First-principles data

Crystal	Space group	Case	Theory	Remark	Result
Co8MnW3	P-4m2	-	SevenNet-l3i5 (machine-learned potential)	-	volume per atom 11.8 Å3/atom
C2H5Cl	P2_1/c	at a pressure of 2 GPa	HSE06+D3(BJ)	without LO-TO splitting	maximum zone-center phonon frequency (no LO-TO splitting) 3213 1/cm
AsNa2O4Tl	I-42m	-	r²SCAN	-	volume per atom 15.5 Å3/atom
GaNiRu2Zr4	R-3m	+1.6% axial strain in the [0001] direction	r²SCAN	-	a-axis length 4.602 Å; c-axis length 23.04 Å; ρ 8.197 g/cm^3; ⟨d_NN⟩ 2.798 Å; shortest Ga–neighbor distance in the first coordination shell 2.860 Å; maximum distance from Ga to its first-shell neighbors 3.275 Å
O4Pb2Ta	I4/mmm	-	r²SCAN	-	volume per atom 15.3 Å3/atom
Sc2CrIr9	P4/mmm	-	PET-OMat-S (machine-learned potential)	without LO-TO splitting	maximum zone-center phonon frequency (no LO-TO splitting) 260 1/cm
B2 CuZn	-	(111)-plane biaxial strain: +0.75%	PBEsol	-	minimum optical phonon frequency ω_min at the Γ point (imaginary modes negative) 202.5 1/cm
C4H4As8	P2_1/c	at a pressure of 16 GPa	r²SCAN	-	volume per atom 12.8 Å3/atom
Al2Co4InMn	Pmmm	-	r²SCAN	doubtful	volume per atom 12.5 Å3/atom
Pd2PtSn4	C2/m	-	optPBE-vdW	-	D(E) averaged from about 0.2 eV below to about 0.2 eV above E_F 0.401 states/eV per atom
AuLaO2	Pnnm	ε_biax = +1.5% in the (010) plane, all other strains zero	mBJ	doubtful	direction-averaged hole mass m_h (harmonic mean) 1.321 m₀
strontium thioaluminate (SrAl2S4)	I422	-	PBEsol	-	minimum optical phonon frequency ω_min at the Γ point (imaginary modes negative) 61.14 1/cm; ⟨ε_∞⟩ 4.852; long-wavelength index of refraction (isotropic average) 2.203; birefringence Δn (n_e − n_o) 0.122
SrSnS3	Pm-3m	at 12 GPa	LDA	-	bulk modulus B_0 121 GPa
AgCl4Cu2	P-42m	-	AM05	-	formation energy per atom -0.43 eV per atom
MgV2S4	Pnnm	-	PET-OMat-S (machine-learned potential)	-	formation energy per atom -1.07 eV per atom
Al4AsP3S8Se8	C2	-	PBEsol	-	volume per atom 24.1 Å3/atom
Ir2Nb3	P4/mmm	-	r²SCAN	-	formation energy per atom -0.45 eV per atom
Hg4SeTe4Zn	R3m	-	GAM	-	formation energy per atom -0.09 eV per atom
Fe3Co4Pd	Pm	-1.5% biaxial strain in the (001) plane	EAM (force field)	-	E(ε) − E(0) 2.025 meV per atom; mean in-plane stress σ_∥ (positive = tensile) -1.779 GPa
ZnAl2GeO6	P-6m2	-	r²SCAN	-	ρ 4.603 g/cm^3; ⟨d_NN⟩ 1.846 Å; a-axis length 3.125 Å; c-axis length 12.28 Å; avg. NN distance at the Al site (6 neighbors) 2.038 Å
Ge2NiSr	Cmcm	(010)-plane biaxial strain: -2.4%	r²SCAN	-	D(E) averaged from about 0.2 eV below to about 0.2 eV above E_F 0.455 states/eV per atom; E(ε) − E(0) 8.722 meV per atom; mean in-plane stress σ_∥ (positive = tensile) -2.989 GPa
AISe (AgInSe2)	P4_2/m	-0.5% axial strain in the [100] direction	vdW-DF2	-	direction-averaged hole mass m_h (harmonic mean) 1.237 m₀
CuPd2Zr	I4/mmm	(110)-plane biaxial strain: -1.5%	PBEsol	-	D(E) averaged from about 0.2 eV below to about 0.2 eV above E_F 0.383 states/eV per atom; average Fermi velocity 5.234 10⁵ m/s; E(ε) − E(0) 7.700 meV per atom; mean in-plane stress σ_∥ (positive = tensile) -5.391 GPa
cobalt phosphosulphide (CoPS)	Pca2_1	-	PBEsol+DMFT	-	largest paramagnetic-state d-shell local moment at long times 0.031 μB; largest equal-time local magnetic moment of any d shell 1.311 μB